Simulation summary

HSE06 on r2SCAN geometries gives an In atom (neighbours O at 2.05, 2.09, 2.14, 2.18, 2.23 and 2.26 Å; nearest metal In at 3.06 Å; 2.78 Å from the defect) at interstitial H (charge +1; as a hydroxyl; nearest metals Zn at 2.5 Å, In at 2.7 Å, In at 2.8 Å, In at 2.8 Å and In at 3.4 Å) in amorphous In-Ga-Zn-O (In:Ga:Zn = 10:1:1) (remark: such values missed their lab check, which had only other elements; a learned potential made the glass) a quadrupole coupling C_Q of ¹¹⁵In of 234 MHz and a field-gradient asymmetry η of 0.46.
G0W0@ωB97X-D3(BJ)//ωB97X-D3(BJ) gives gaseous Si(NCO)3 (name: tris(isocyanato)silicon) (remark: not checked against measurements) a binding energy of occupied level 7 (counted from the highest, with levels of like energy grouped) of 16.5 eV, a binding energy of occupied level 8 (counted from the highest, with levels of like energy grouped) of 16.7 eV, a binding energy of occupied level 9 (counted from the highest, with levels of like energy grouped) of 17.7 eV, a binding energy of occupied level 10 (counted from the highest, with levels of like energy grouped) of 19.0 eV, a binding energy of occupied level 11 (counted from the highest, with levels of like energy grouped) of 22.1 eV and a binding energy of occupied level 12 (counted from the highest, with levels of like energy grouped) of 29.6 eV.
HSE06 predicts that a H_i-P_Si pair in 3C-SiC (3C polytype, charge +1, spin 1/2, about C3v symmetry, nucleus: H with 1 C at 1.09 Å and 1 P at 1.72 Å, part of the defect, 1.72 Å from the atom with the most spin) (remark: this charge is never the stable one) has an isotropic ¹H hyperfine coupling a of -16.5 MHz, an axial ¹H hyperfine coupling b (A∥ = a + 2b) of 14.5 MHz, a net spin on the atom (in its Voronoi cell) of 0.043 electrons, a net s spin on the atom (in its PAW sphere) of -0.004 electrons and a net p spin on the atom (in its PAW sphere) of 0.008 electrons.
r2SCAN+rVV10 predicts that the reaction C-C + HBr → C-Br + H-C of one molecule with one C-C bond in hydrogenated a-C containing 36 atom % H (C96H54 supercell) (at one 1.55 Å bond picked for a low product, with the attacked C bonded to 1 H and 2 C, and the leaving C to 1 H and 3 C at angles of 103°, 114° and 117° to the bond) (remark: this method missed its lab check on reaction energies; the glass is a bond-switching model; the molecule splits at another bond first) has a reaction energy (from the free gas and the empty glass, negative if favourable) of 0.03 eV.